Calculated properties

band alignment (HSE06, as a correction to r²SCAN) predicts that the (011) Sr$_4$La$_2$Bi$_2$Mg$_3$NiTa$_2$Sb$_2$O$_{24}$ surface (P$\bar{1}$) (against: InP) (remark: from the mean of two faces 1.0 eV apart; about 1.5 eV less on a face of like energy) has an E$_{CBM}$ − E$_{CBM}$(InP) at the HSE06 level of 3.62 eV.
band alignment (HSE06, as a correction to r²SCAN) gives the (100) orthorhombic lanthanum lutetium oxide surface an E$_{CBM}$ − E$_{CBM}$(InP) at the HSE06 level of 4.10 eV, a HSE06 VBO for holes coming from InP of 0.90 eV and a limiting band-offset barrier for carriers from InP at the most stable face (HSE06) of 0.90 eV.
band alignment (HSE06, as a correction to r²SCAN) predicts that the (110) yttrium hafnate surface (Ama2) (against: InP) has an E$_{CBM}$ − E$_{CBM}$(InP) at the HSE06 level of 2.37 eV, a HSE06 VBO for holes coming from InP of 1.82 eV and a limiting band-offset barrier for carriers from InP at the most stable face (HSE06) of 1.82 eV.